formula & system & method & remark & NQCC C_Q for Ga-71 [MHz] & quadrupolar asymmetry \\
\hline
amorphous Ga2O3 & Ga atom (bonded to 4 O; 2.90 Å from the defect) at interstitial H (charge -1; as H on metal; nearest metals Ga at 1.6 Å, Ga at 2.8 Å, Ga at 2.9 Å, Ga at 3.0 Å and Ga at 3.2 Å) & DFT (r2SCAN) & such values missed their lab check; a learned potential made the glass; usually not the lowest form at this charge & 33.9 & 0.26 \\